First-principles data

oxygen vacancy (V_O) in a-InGaZnO$_4$, 168-atom sample no. 2; r²SCAN + transition-state theory (remark: a learned potential made the glass; not checked against measurements); Arrhenius activation energy of the defect diffusivity (q = +2, 100–400 °C) 1.11 eV; base-10 logarithm of the diffusivity prefactor D$_0$ in cm²/s in the +2 charge state, 100–400 °C -1.9
an O vacancy in amorphous In-Ga-Zn oxide (In:Ga:Zn = 2:1:2), 161-atom sample no. 4; HSE06 + transition-state theory with r²SCAN prefactors (remark: a learned potential made the glass; not checked against measurements; corrected for the glass's own relaxation); Arrhenius activation energy of the defect diffusivity (q = +2, 100–400 °C) 1.45 eV; base-10 logarithm of the diffusivity prefactor D$_0$ in cm²/s in the +2 charge state, 100–400 °C -1.3
V_O in a-In-Ga-Zn-O (In:Ga:Zn = 3:1:1), 168-atom sample no. 7; HISS + transition-state theory with r²SCAN prefactors (remark: a learned potential made the glass; not checked against measurements; corrected for the glass's own relaxation); Arrhenius activation energy of the defect diffusivity (q = +2, 100–400 °C) 1.13 eV; base-10 logarithm of the diffusivity prefactor D$_0$ in cm²/s in the +2 charge state, 100–400 °C -1.0
V_O in a-In-Ga-O (In:Ga = 1:2), 180-atom sample no. 5; HISS + transition-state theory with r²SCAN prefactors (remark: a learned potential made the glass; not checked against measurements; the highest saddle's energy is only estimated); Arrhenius activation energy of the defect diffusivity (q = +2, 100–400 °C) 1.49 eV; base-10 logarithm of the diffusivity prefactor D$_0$ in cm²/s in the +2 charge state, 100–400 °C -1.6
H interstitial in an amorphous In-Ga mixed oxide (In:Ga = 1:5 by moles of metal), 180-atom sample no. 2; r²SCAN + transition-state theory (remark: a learned potential made the glass; the activation energy is too high, to judge by measurements); Arrhenius activation energy of the defect diffusivity (q = +1, 100–400 °C) 1.27 eV; base-10 logarithm of the diffusivity prefactor D$_0$ in cm²/s in the +1 charge state, 100–400 °C -2.4
interstitial H in amorphous In-Ga-Zn oxide (In:Ga:Zn = 5:1:6), 162-atom sample no. 5; r²SCAN + transition-state theory (remark: a learned potential made the glass; the activation energy is too high, to judge by measurements); Arrhenius activation energy of the defect diffusivity (q = +1, 100–400 °C) 1.07 eV; base-10 logarithm of the diffusivity prefactor D$_0$ in cm²/s in the +1 charge state, 100–400 °C -1.5
H_i in a-In-Ga-Zn-O (In:Ga:Zn = 1:1:2), 162-atom sample no. 6; HSE06 + transition-state theory with r²SCAN prefactors (remark: a learned potential made the glass; the activation energy is too high, to judge by measurements); Arrhenius activation energy of the defect diffusivity (q = +1, 100–400 °C) 1.25 eV; base-10 logarithm of the diffusivity prefactor D$_0$ in cm²/s in the +1 charge state, 100–400 °C -1.3
interstitial H in amorphous In-Zn oxide (In:Zn = 1:3), 153-atom sample no. 3; r²SCAN + transition-state theory (remark: a learned potential made the glass; the activation energy is too high, to judge by measurements); Arrhenius activation energy of the defect diffusivity (q = +1, 100–400 °C) 1.45 eV; base-10 logarithm of the diffusivity prefactor D$_0$ in cm²/s in the +1 charge state, 100–400 °C -0.8
hydrogen interstitial in a-In$_2$O$_3$, 180-atom sample no. 3; HSE06 (relaxed in HSE06) + transition-state theory with r²SCAN prefactors (remark: a learned potential made the glass; the activation energy is too high, to judge by measurements); Arrhenius activation energy of the defect diffusivity (q = +1, 100–400 °C) 1.26 eV; base-10 logarithm of the diffusivity prefactor D$_0$ in cm²/s in the +1 charge state, 100–400 °C -1.6
H interstitial in an amorphous In-Zn mixed oxide (In:Zn = 1:2 by moles of metal), 156-atom sample no. 1; HSE06 (relaxed in HSE06) + transition-state theory with r²SCAN prefactors (remark: a learned potential made the glass; the activation energy is too high, to judge by measurements); Arrhenius activation energy of the defect diffusivity (q = +1, 100–400 °C) 1.12 eV; base-10 logarithm of the diffusivity prefactor D$_0$ in cm²/s in the +1 charge state, 100–400 °C -1.4
V_O in a-In-Ga-Zn-O (In:Ga:Zn = 1:3:6), 154-atom sample no. 7; HSE06 (relaxed in HSE06) + transition-state theory with r²SCAN prefactors (remark: a learned potential made the glass; not checked against measurements); Arrhenius activation energy of the defect diffusivity (q = +2, 100–400 °C) 1.88 eV; base-10 logarithm of the diffusivity prefactor D$_0$ in cm²/s in the +2 charge state, 100–400 °C -1.9
an O vacancy in amorphous In-Ga oxide (In:Ga = 1:1), 180-atom sample no. 6; HISS + transition-state theory with r²SCAN prefactors (remark: a learned potential made the glass; not checked against measurements); Arrhenius activation energy of the defect diffusivity (q = +2, 100–400 °C) 1.67 eV; base-10 logarithm of the diffusivity prefactor D$_0$ in cm²/s in the +2 charge state, 100–400 °C -0.9
H interstitial in an amorphous In-Zn mixed oxide (In:Zn = 2:1 by moles of metal), 168-atom sample no. 1; HSE06 + transition-state theory with r²SCAN prefactors (remark: a learned potential made the glass; the activation energy is too high, to judge by measurements); Arrhenius activation energy of the defect diffusivity (q = +1, 100–400 °C) 1.30 eV; base-10 logarithm of the diffusivity prefactor D$_0$ in cm²/s in the +1 charge state, 100–400 °C -0.4
interstitial H in amorphous Ga-Zn oxide (Ga:Zn = 1:1), 162-atom sample no. 6; DD-PBE0 + transition-state theory with r²SCAN prefactors (remark: a learned potential made the glass; the activation energy is too high, to judge by measurements); Arrhenius activation energy of the defect diffusivity (q = +1, 100–400 °C) 1.22 eV; base-10 logarithm of the diffusivity prefactor D$_0$ in cm²/s in the +1 charge state, 100–400 °C -1.9
H interstitial in an amorphous In-Zn mixed oxide (In:Zn = 1:1 by moles of metal), 162-atom sample no. 6; HSE06 (relaxed in HSE06) + transition-state theory with r²SCAN prefactors (remark: a learned potential made the glass; the activation energy is too high, to judge by measurements; the highest saddle's energy is only estimated); Arrhenius activation energy of the defect diffusivity (q = +1, 100–400 °C) 1.02 eV; base-10 logarithm of the diffusivity prefactor D$_0$ in cm²/s in the +1 charge state, 100–400 °C -2.2
H_i in a-In-Ga-Zn-O (In:Ga:Zn = 2:1:3), 162-atom sample no. 6; DD-PBE0 + transition-state theory with r²SCAN prefactors (remark: a learned potential made the glass; the activation energy is too high, to judge by measurements); Arrhenius activation energy of the defect diffusivity (q = +1, 100–400 °C) 1.42 eV; base-10 logarithm of the diffusivity prefactor D$_0$ in cm²/s in the +1 charge state, 100–400 °C -1.1
V_O in a-Ga-Zn-O (Ga:Zn = 2:1), 168-atom sample no. 6; HISS + transition-state theory with r²SCAN prefactors (remark: a learned potential made the glass; not checked against measurements; the highest saddle's energy is only estimated); Arrhenius activation energy of the defect diffusivity (q = +2, 100–400 °C) 1.43 eV; base-10 logarithm of the diffusivity prefactor D$_0$ in cm²/s in the +2 charge state, 100–400 °C -1.1
H interstitial in an amorphous In-Ga mixed oxide (In:Ga = 3:1 by moles of metal), 180-atom sample no. 2; HSE06 (relaxed in HSE06) + transition-state theory with r²SCAN prefactors (remark: a learned potential made the glass; the activation energy is too high, to judge by measurements); Arrhenius activation energy of the defect diffusivity (q = +1, 100–400 °C) 1.15 eV; base-10 logarithm of the diffusivity prefactor D$_0$ in cm²/s in the +1 charge state, 100–400 °C -1.8
interstitial H in amorphous In-Ga-Zn oxide (In:Ga:Zn = 1:4:1), mean over samples; HISS + transition-state theory with r²SCAN prefactors (remark: a learned potential made the glass; the activation energy is too high, to judge by measurements); Arrhenius activation energy of the defect diffusivity (q = +1, 100–400 °C) 1.51 eV
an O vacancy in amorphous Ga-Zn oxide (Ga:Zn = 1:2), 156-atom sample no. 4; HISS + transition-state theory with r²SCAN prefactors (remark: a learned potential made the glass; not checked against measurements; the highest saddle's energy is only estimated); Arrhenius activation energy of the defect diffusivity (q = +2, 100–400 °C) 2.04 eV; base-10 logarithm of the diffusivity prefactor D$_0$ in cm²/s in the +2 charge state, 100–400 °C 0.0